HfTi3C3N [Pm] by DFT-r2SCAN → modulus of rigidity 202 GPa, Young's modulus 483 GPa
Sr4Ca6(O2)(PO4)6 [P-3] by DFT-r2SCAN → modulus of rigidity 48 GPa, Young's modulus 123 GPa